Computed values

| compound | system | functional | remark | ¹⁷O quadrupolar coupling constant C_Q [MHz] |
|---|---|---|---|---|
| InGaZnO4 in a low-density amorphous state at 5.53 g/cm³ | O atom (bonded to 3 In and 1 Ga; 3.54 Å from the defect) at an O vacancy holding one H (charge -1; as H on metal; the missing O was bonded to 2 In and 1 Zn; nearest metals In at 2.0 Å, In at 2.1 Å, Zn at 2.7 Å, Zn at 3.5 Å and In at 3.6 Å) | HSE06 on r2SCAN geometries | such values missed their lab check; a learned potential made the glass; it may ionize in a larger cell; metals trap two of the electrons, and in HSE06 such forms are almost never as stable as charge +1 | -2.56 |